DFT results

Within r2SCAN+rVV10, the (001) surface of Be2(BO3)(OH) [P21] is found to have an E_surf of 0.87 J m⁻².
Within r²SCAN, KAu3Sn3(011) [Pmmn, orthorhombic] is found to have an E_surf of 0.49 J m⁻².
Within r2SCAN+rVV10, the (111) surface of ScH3 [Fm-3m] is found to have an E_surf of 0.21 J m⁻².
The (113) surface of AcPt2Si2 [P4/nmm] was studied in r²SCAN, where its E_surf equals 1.24 J m⁻².
Within r2SCAN+rVV10, BaIn2SiTe6(110) [I422, tetragonal] is found to have an E_surf of 0.31 J m⁻².
Ba2PdPt2(010) [Cmce, orthorhombic] was studied in r²SCAN, where its E_surf equals 0.63 J m⁻².
The (100) surface of LaMg3 [Fm-3m] was studied in r2SCAN+rVV10, where its E_surf equals 1.01 J m⁻².
Within GGA-PBE, K2Zr3Se6(001) [C2/m, monoclinic] is found to have an E_surf of 0.27 J m⁻².
Within r²SCAN, the (001) surface of CeThN2BrCl [P4mm] is found to have an E_surf of 0.17 J m⁻².
Within GGA-PBE, the (001) surface of KRu2P2 [I4/mmm] (another cut) is found to have an E_surf of 0.51 J m⁻².
B2 PdBe(210) was studied in GGA-PBE, where its E_surf equals 1.77 J m⁻².
V8Pt(11-20) [P-3m1, trigonal] was studied in GGA-PBE, where its E_surf equals 2.51 J m⁻².